- Cu1 La1 S2 [P3m1, #156], external pressure of 2 GPa: r²SCAN+D3(BJ) (remark: without LO-TO splitting) highest phonon wavenumber at q = 0 (without LO–TO splitting) 343 1/cm
- Cu2 F2 S1 Se1 Sr2 [P4mm, #99]: PBEsol (remark: without LO-TO splitting) highest phonon wavenumber at q = 0 (without LO–TO splitting) 314 1/cm
- Ti4CuAgAl6 [C2/m]: PBEsol (remark: without LO-TO splitting) highest phonon wavenumber at q = 0 (without LO–TO splitting) 368 1/cm
- Br2 F4 Ge1 Rb2 [I4/mmm, #139], +2.25% equibiaxial strain in (100): r²SCAN (remark: without LO-TO splitting) highest phonon wavenumber at q = 0 (without LO–TO splitting) 582 1/cm
- B2 Fe1 Re1 [Amm2, #38]: HSE06 (remark: doubtful; without LO-TO splitting) highest phonon wavenumber at q = 0 (without LO–TO splitting) 741 1/cm
- Ge1 O4 Sn1 [Pmmm, #47], under uniaxial strain of +1.5% in the [100] direction: r²SCAN (remark: without LO-TO splitting) highest phonon wavenumber at q = 0 (without LO–TO splitting) 861 1/cm
- Bi2 S1 Se1 [R3m, #160]: PBEsol (remark: without LO-TO splitting) highest phonon wavenumber at q = 0 (without LO–TO splitting) 161 1/cm
- Fe1 Ru1 Sc1 Ti1 [F-43m, #216]: r²SCAN (remark: doubtful; without LO-TO splitting) highest phonon wavenumber at q = 0 (without LO–TO splitting) 282 1/cm
- Se3 Te1 Zr2 [P3m1, #156]: HSE06+D3(BJ) (remark: without LO-TO splitting) highest phonon wavenumber at q = 0 (without LO–TO splitting) 274 1/cm
- Ag1 Al1 Te2 [R-3m, #166]: r²SCAN (remark: without LO-TO splitting) highest phonon wavenumber at q = 0 (without LO–TO splitting) 307 1/cm
- Ba1 Mg1 N2 Rh2 [P4/mmm, #123]: SG4 (remark: without LO-TO splitting) highest phonon wavenumber at q = 0 (without LO–TO splitting) 845 1/cm
- N2 S1 Sc3 [Immm, #71]: HSE06 (remark: without LO-TO splitting) highest phonon wavenumber at q = 0 (without LO–TO splitting) 511 1/cm
- Ag4 Hf1 Mg1 [Cmmm, #65]: optB88-vdW (remark: without LO-TO splitting) highest phonon wavenumber at q = 0 (without LO–TO splitting) 240 1/cm
- Cl1 Ga1 Se1 [P21/m, #11]: PBEsol+D3(BJ) (remark: without LO-TO splitting) highest phonon wavenumber at q = 0 (without LO–TO splitting) 430 1/cm
- Ge2 S3 Se1 Sn2 [Cm, #8], +1% equibiaxial strain in (001): PBEsol (remark: without LO-TO splitting) highest phonon wavenumber at q = 0 (without LO–TO splitting) 230 1/cm
- As1 Bi3 Ge2 Hg2 [C2, #5]: PBEsol (remark: without LO-TO splitting) highest phonon wavenumber at q = 0 (without LO–TO splitting) 221 1/cm